Simulation summary

With DFT (PBEsol), we obtain for the (010) surface of Sn2Ge4Se3Te3 in Cm (18.8 Å film) an ionization energy of 4.49 eV.

With PBE+rVV10L, we obtain for β-GeTe(100) surface (film thickness 6.0 Å) an ionization energy of 3.97 eV.

With DFT (PBE), we obtain for wurtzite GaAs(10-10) surface (film thickness 17.5 Å) an ionization energy of 4.84 eV. As measured, GaAs (F-43m) has an ionisation energy of 5.5 eV (photoemission threshold).

Calculations on a sheet of BN in Fmm2, no. 42 (2L) with DFT-LDA yield an ionization energy of 6.04 eV.

Calculations on a sheet of In2SeS in R3m (4 layers) with PBE+D3 (remark: doubtful) yield an ionization energy of 5.93 eV.

With DFT-LDA, we obtain for wurtzite AlP(11-20) surface (film thickness 3.9 Å) an ionization energy of 5.93 eV.

Calculations on ordered YSc0.5Ga0.5N2(11-20) surface in R3m, no. 160 (film thickness 8.2 Å) with DFT (PBEsol) yield an ionization energy of 3.18 eV.

Calculations on the (110) surface of rock-salt CsCl in Fm-3m (9.8 Å film) with r2SCAN+rVV10 yield an ionization energy of 5.81 eV. Measurements on CsCl (Pm-3m) find an ionisation energy of 7.71 eV (photoelectric threshold).

Calculations on YNbO4(100) surface in P2_1, no. 4 (film thickness 15.6 Å) with DFT (PBE) yield an ionization energy of 6.78 eV.

Calculations on the (110) surface plane of altaite (PbTe) (film thickness 4.6 Å) with vdW-DF2 yield an ionization energy of 4.74 eV. Measurements on PbTe (Fm-3m) find an ionisation energy of 5 eV (sum of gap and electron affinity).

Calculations on AlN(110) surface in F-43m, no. 216 (film thickness 6.2 Å) with hybrid DFT (HSE06) yield an ionization energy of 6.55 eV. In the lab, AlN (P63mc) shows an ionisation energy of 9.5 eV (air-exposed epitaxial film, unchanged after sputter and anneal, synchrotron ARUPS).

With DFT (PBE), we obtain for the (10-10) surface of NaBaP in P-62m (13.6 Å film) an ionization energy of 2.37 eV.